At the r2SCAN meta-GGA level, the neutral Sc_Cu defect in ScRhCu₄ in F4̄3m (24-atom cell) shows a density of states within about 0.4 eV of the Fermi energy of 0.544 states/eV per atom.
According to r2SCAN+SOC, MgLaCuGa in F4̄3m has a density of states within about 0.4 eV of the Fermi energy of 0.405 states/eV per atom.
At the DFT (PBEsol) level, Co substituting for Ni in Ti3Ni in Pm-3n (1 in 8) shows an energy of substitution of 0.2 eV.
At the r2SCAN meta-GGA level, the neutral V_Ba defect (site 3 of 3) in Ba₄SeTe₃ in Pmmm (32-atom cell, from the pure elements) shows an energy of formation of 6.9 eV.
At the r2SCAN+rVV10 level, the Fe_Ge defect in Heusler MnCo₂Ge (1 in 8) (remark: doubtful: it includes the strain energy of another functional's geometry) shows an energy of substitution of 0.5 eV.
At the PET-OMat-S (machine-learned potential) level, FeRu4CoAl6 in Amm2 (remark: not the ground state) shows a ΔH_f of -0.6 eV per atom.
According to r2SCAN meta-GGA, the Ru_Mo defect in W₂MoAl₃N₆ in P3m1 (1 in 4) has a length of lattice vector a of 3.014 Å, a cell parameter along the c axis of 16.96 Å, an average distance from the dopant site to its 4 nearest neighbors of 2.077 Å and a relative variation of the volume per atom of -0.093 %.
According to DFT (PBEsol), Cs2BaI4 in C2/m has a harmonic mean of the directional hole effective masses of 0.816 m₀, a Hill shear modulus of 4.77 GPa, an E_VRH of 12.33 GPa, a Voigt-Reuss-Hill Poisson ratio ν_VRH of 0.292 and a polycrystalline longitudinal sound velocity of 1.944 km s⁻¹.
At the r2SCAN meta-GGA level, Ta₂TiVFe₂ in C2/m shows a polycrystalline shear wave velocity of 2.843 km s⁻¹ and a Debye temperature from elastic constants of 392.3 K.
According to r2SCAN meta-GGA, Mn substituting for Co in CoAgAl2 in I-4m2 (1 in 9) (remark: doubtful: it includes the strain energy of another functional's geometry) has an energy of substitution of 0.0 eV.
At the DFT-LDA level, the (010) face of Pb₄SnSTe₄ in Cm (9.1 Å film) (remark: doubtful: it includes the strain energy of another functional's geometry) shows a surface energy per unit area of 0.4 J m-2.
According to PET-OMat-S (machine-learned potential), a neutral Al vacancy in Ga6Al2As7Sb in Pmm2 (32-atom cell, from the pure elements) has an energy of formation of 3.3 eV.
According to HISS, Ta₃NbS₈ in Immm has a cell volume per atom of 20 Å3/atom.
At the r2SCAN+D3(BJ)-ATM level, Y₂CuAl₃ in P3m1 shows a density of states within about 0.2 eV of the Fermi energy of 0.394 states/eV per atom.
According to DFT (PBEsol), a neutral Ru interstitial in Ta2RuCoSi2 in R-3m (24-atom cell) has a density of states within about 0.4 eV of the Fermi energy of 0.545 states/eV per atom.
According to r2SCAN meta-GGA, Cu₂VS₄ in P4̄2m has a density of states within about 0.4 eV of the Fermi energy of 0.622 states/eV per atom.
According to HSE06 hybrid DFT, the (010) face of Zr₄Ta₂C₅ in C2/m (9.7 Å film) has a density of states within about 0.2 eV of the Fermi energy of 0.451 states/eV per atom.
According to HSE06 hybrid DFT, the (110) face of Sc₂Au₃Ag in P4mm (5.0 Å film) (remark: doubtful: it includes the strain energy of another functional's geometry) has a surface energy per unit area of 1.1 J m-2.
According to DFT (PBEsol), Pb substituting for Fe in FeF3 in I41/amd (1 in 8) (remark: doubtful: the moment doesn't fit the electron count, so bands are partly filled on this k-mesh) has a calculated maximum gap around the Fermi energy of 0.264 eV and a calculated occupied-unoccupied gap of 0.000 eV.
At the DFT-LDA level, the (010) surface of RbCl2F in Cm (4.6 Å film) shows a calculated E_g^dir of 2.873 eV.
According to HISS+SOC, the (100) face of ScTaO₄ in Pmn2₁ (5.9 Å film) has a calculated E_g^dir of 6.536 eV.
At the SevenNet-0 (machine-learned potential) level, the Pb_Ag defect in wurtz-stannite Ag₂CdSnS₄ (1 in 8) shows an energy of substitution of -0.4 eV.
At the DFT (PBEsol) level, the (010) face of Hg₃Se₂Te in Cc (20.0 Å film) shows a surface energy per unit area of 0.2 J m-2.
According to DFT (PBEsol), ZrAuIn in F4̄3m has a median energy of optical excitations of 2.175 eV.
At the HSE06 hybrid DFT level, Ti5AlSn2 in I4/mcm (remark: doubtful: it includes the strain energy of another functional's geometry) shows a ΔH_f of -0.4 eV per atom.
At the r2SCAN meta-GGA level, a slab cut parallel to the (100) plane of RuAl₈ (about 13 Å thick ({110} on the underlying cubic axes), with Ti for the outermost Al) shows a net spin moment of 0.3 μB/atom.
At the r2SCAN meta-GGA level, the Ti_Zr defect in Hf₂ZrIrAu₂Al₃ in Amm2 (1 in 4) shows an energy of substitution of 0.6 eV.
At the PET-MAD-S 1.6 (machine-learned potential) level, the (101) face of PtAuSn₄ in P4/mmm (7.6 Å film) shows a surface energy per unit area of 0.5 J m-2.
According to HSE06 hybrid DFT, the Mg_Ga defect in TlSe-type InGaTe₂ (1 in 8) has a calculated occupied-unoccupied gap of 0.000 eV.
According to PBEsol+DMFT, Zr₂Ti₂CrN₅ in I4mm (remark: not the ground state) has a largest screened d-shell local moment in the paramagnetic phase of 2.809 μ_B and a largest unscreened (instantaneous) d-shell local moment of 3.125 μ_B.
According to HSE06 hybrid DFT, the Ru_In defect (site 1 of 2) in bixbyite In₂O₃ (1 in 16) has a calculated maximum gap around the Fermi energy of 1.179 eV, a calculated occupied-unoccupied gap of 0.789 eV, a total magnetic moment per cell of 1 μ_B and a largest atomic spin magnetic moment of 0.891 μ_B. As measured, undoped In2O3 (Ia-3) has a band gap of 2.7 eV (300 K, indirect).
At the r2SCAN meta-GGA level, the neutral V_Sn defect (4-fold site) in Sn₂In₃AuS₈ in R3m (28-atom cell) shows a density of states within about 0.4 eV of the Fermi energy of 0.231 states/eV per atom.